Simulation summary

NbZn3 (P-6m2) was studied in DFT (r2SCAN), where its unit cell dimension a equals 2.826 Å, its unit-cell edge length c equals 8.931 Å, its theoretical density equals 7.771 g/cm³, its average nearest-neighbor distance equals 2.712 Å and its average nearest-neighbor distance around Nb (CN = 12) equals 2.842 Å.

Within MS1, the (100) facet of InGaTe3 (C2) (t_film = 12.8 Å) is found to have a calculated minimum direct band gap of 0.308 eV.

Within HISS, the (11-20) facet of TiIr2RhAl4 (R-3m) (t_film = 10.7 Å) (remark: not the ground state) is found to have a net spin moment of 0.1 μB/atom.

Pt substituting for Ir in IrNi2 (I4/mmm) (20% Pt) was studied in DFT (r2SCAN), where its electronic DOS in a window of about ±0.4 eV centered on the Fermi energy equals 1.120 states/eV per atom and its spin polarization P close to the Fermi level equals -45.33 %.